gas-phase reaction Si(NHiPr)(NMe2)3 → SiH(NMe2)3 + HN=CMe2 by PBE0-D3(BJ) (remark: not checked against measurements) => reaction enthalpy at 298 K 154.5 kJ/mol, reaction entropy at 298 K and 1 bar 191 J/(mol K)
gas-phase reaction Zn(C2H5)I → Zn(C2H5) + I by RPBE//PBE0-D3(BJ) (remark: not checked against measurements) => reaction enthalpy at 298 K 293.8 kJ/mol
gas-phase reaction Al(CH3CH(CH2)CH3)2I → Al(CH3CH(CH2)CH3)(CH3)I + CH3CHCH2 by rev-vdW-DF2//PBE0-D3(BJ) (remark: not checked against measurements) => reaction enthalpy at 298 K 76.0 kJ/mol
bimolecular gas-phase exchange MoO₂I₂ + SiH₂Cl₂ → MoO₂ClI + SiH₂ClI by ωB97M-V//ωB97X-D3(BJ) (remark: not checked against measurements) => reaction enthalpy at 298 K 16.9 kJ/mol, Gibbs energy of reaction at 100 °C and 1 bar 11.4 kJ/mol, Gibbs energy of reaction at 200 °C and 1 bar 9.8 kJ/mol, Gibbs energy of reaction at 300 °C and 1 bar 8.2 kJ/mol, Gibbs energy of reaction at 400 °C and 1 bar 6.5 kJ/mol
gas-phase reaction TaCl3 → TaCl2 + Cl by r2SCAN+rVV10//PBE0-D3(BJ) (remark: a ground state's spin is unsure) => reaction enthalpy at 298 K 473.0 kJ/mol
the gas-phase reaction Rh(allyl)3 + NH3 → Rh(allyl)2(NH2) + propene by CCSD(T)//PBE0-D3(BJ) (remark: not checked against measurements) => reaction enthalpy at 298 K 81.3 kJ/mol
gas-phase reaction Sn(nBu)Cl3 → SnHCl3 + C4H8, C4H8: 1-butene by r2SCAN-D4//PBE0-D3(BJ) (remark: not checked against measurements) => reaction enthalpy at 298 K 131.1 kJ/mol
gas-phase reaction ZnCl(NEtMe) → ZnHCl + MeN=CHMe by CCSD(T)//PBE0-D3(BJ) (remark: not checked against measurements) => reaction enthalpy at 298 K 87.4 kJ/mol